Computed values

Q: What does PBE give for orthorhombic RuCuAl12 (space group No. 38) (at 10 GPa)?
A: The density of states within about 0.4 eV of the Fermi level is 0.394 states/eV per atom.